pristine Ru(0001) compared to a-SiO2 with a surface OH density of 4.1 per nm², initial uptake of (ethylcyclopentadienyl)(pyrrolyl)ruthenium after the inhibitor aniline (100 Pa; a full layer wherever it stays), precursor at 10 Pa / transition-state theory on r²SCAN+rVV10 (no better than guessing on published processes) (remark: this method missed its lab check on sticking probabilities; first steps on ideal surfaces, not a film's selectivity; one patch of a glass that a learned potential made; the slab has a lower form; this approach missed its lab check on selectivity; uptake on Ru(0001) may be too high; uptake on SiO2 is rough) / lg of the substrate-to-substrate uptake rate ratio, Ru(0001) divided by SiO2, T = 250 °C: 5.8 / lg of the substrate-to-substrate uptake rate ratio, Ru(0001) divided by SiO2, T = 350 °C: 4.9